Simulation summary

Y4NiS3 [P2/c] was studied in r2SCAN, where its product λ⟨ω²⟩ of EPC constant and mean square phonon frequency in r2SCAN, with any SOC correction equals 82 meV² and its Allen–Dynes logarithmic average frequency equals 14.0 meV.